Calculated properties

Formula & Symmetry & Case & Functional & Remark & Formation energy [eV] \\
\hline
Ti$_6$Ge$_2$Si & P31m & neutral vacancy on the germanium sublattice ($\mathrm{V_{Ge}}$), 54-atom host supercell, chemical potentials taken from the elemental phases & HSE06 & doubtful: it includes the strain energy of another functional's geometry & 4.13 \\